[r2SCAN] diiron silicide [#164], substitutional In impurity at the Si site (In(Si)), 1-in-12 replacement (remark: doubtful): cell length a = 3.984 Å, c = 4.938 Å, avg. dopant–NN distance (8 neighbors) = 2.588 Å, change in average atomic volume = 6.620 %
[BEEF-vdW] Al2AuGaLa, (100)-oriented film, ~9 Å slab cut parallel to {100} of the tetragonal parent structure, with In occupying the outermost Al sites: computed band gap = 0.00 eV
[EAM (force field)] Au2Ni(001) slab [#12], 13.4 Å thick film: surface energy σ = 1.12 J/m2
[rev-vdW-DF2] O2Ti5, (001)-oriented film, approx. thickness 8 Å, Hf instead of the outermost Ti: D(E) averaged from about 0.2 eV below to about 0.2 eV above EF = 0.834 states/eV per atom
[DD-r²SCANH] RbMnO2 [P-1], neutral Rb vacancy (7-fold site), 24-atom cell (remark: not the ground state): computed width of the largest electronic gap close to EF = 3.412 eV, computed highest occupied to lowest unoccupied eigenvalue gap = 3.412 eV, net spin magnetisation per cell = 23 μ_B, highest spin moment of any atom = 3.490 μ_B
[r²SCAN-L] In2Al2N3P [P3m1]: D(E) averaged from about 0.2 eV below to about 0.2 eV above EF = 0.142 states/eV per atom
[PET-OMat-S (machine-learned potential)] NiAl7 [Fm-3m], Si substituting for Al (next to 12 Al), 1 in 28: substitution energy E_sub = 0.23 eV
[r2SCAN] CoMo6Ti [#12], neutral vacant Mo site (Va(Mo)) (next to 1 Co, 10 Mo and 3 Ti), 24-atom simulation cell: mean radial displacement of the defect's first coordination shell (positive outward) = -0.016 Å, largest host-atom relaxation distance = 0.073 Å
[r²SCAN+rVV10] BaCrS2 [P4/nmm], Cs substituting for Ba, 1 in 8 (remark: doubtful: the moment doesn't fit the electron count, so bands are partly filled on this k-mesh): net spin magnetisation per cell = 0.555 μ_B, highest spin moment of any atom = 3.222 μ_B
[TM] 2H-niobium(IV) selenide, substitutional O impurity at the Se site (O(Se)), 1-in-16 replacement (remark: doubtful: the cells may differ in a second way, such as a distortion that only some of them made, so their differences needn't come from the stated change): D(E) averaged from about 0.4 eV below to about 0.4 eV above EF = 0.692 states/eV per atom
[r²SCAN+D3(BJ)] Y8Si3Te3Se [R-3m], neutral Se interstitial, 30-atom cell, from the pure elements: E_f = -5.27 eV
[HSE06] AuCs2CuSe2(010) slab [#12], 10.8 Å thick film: ionization energy = 2.75 eV
[r2SCAN] AgPdAu2Sn16 [P2]: Pd–neighbour distance averaged over the 8 closest atoms = 2.813 Å, Ag–neighbour distance averaged over the 8 closest atoms = 2.914 Å
[r2SCAN] Al3AsP2 [#156], neutral vacant As site (Va(As)), 24-atom simulation cell: mean radial displacement of the defect's first coordination shell (positive outward) = -0.184 Å, largest host-atom relaxation distance = 0.237 Å
[HSE06] CdZn2SSe2 [I-4m2], (100) surface, 8.0 Å film: surface energy σ = 0.34 J/m2
[HSE06] Cu2Se3Si(010) slab [#9], 17.4 Å thick film: computed lowest direct band-gap energy E_dir = 1.618 eV